Simulation summary

HSE06 gives Cs3Nd2BiSe6 (C2/m, no. 12) (remark: 4f levels left out) a calculated least direct gap of 3.22 eV.
r2SCAN predicts that ScTiAl6 (P4/mmm) has a states at the Fermi level of 0.35 per eV per atom.
r2SCAN gives PdPt3S4 (P42/m) a mean Bader basin volume (Pd) of 16.1 Å³, a mean Bader basin volume (Pt) of 18.9 Å³ and a mean Bader basin volume (S) of 16.1 Å³.
r2SCAN gives MgCrIn5 (P4/mmm) a formation energy of 0.02 eV per atom.
r2SCAN gives Hf5MnFe4 (P4/mmm, no. 123) a field gradient Vzz (Mn) of -0.69 ×10²¹ V/m², a field gradient's asymmetry (Mn) of 0.00, a quadrupole coupling size (Mn) of 5.50 MHz and a highest NQR line (Mn) of 1.65 MHz.
r²SCAN shifted to the HSE06 gap predicts that K14In4O13 (P21/c, no. 14) has a refractive index at long wavelengths of 1.69, an electronic permittivity of 2.87, a refractive index at 589 nm of 1.74, a birefringence at long wavelengths of 0.015, a birefringence at 589 nm of 0.015 and a Abbe number of 18.
r²SCAN+U+rVV10 predicts that CsWBr6 (C2/c, no. 15) has an electron mass (along a) of 1.5 m_e and an electron mass (along b) of 3.0 m_e.
r2SCAN gives Nb4CuSi (P4/mcc, no. 124) a unscreened plasma energy of free electrons of 3.22 eV, a least unscreened plasma energy over polarisations of 2.76 eV, a lowest plasmon of 7.36 eV, a sunlight absorbed by an opaque piece of 39 %, a daylight through a 10 nm film of 17 % and a width of hyperbolic range of 0.00 eV.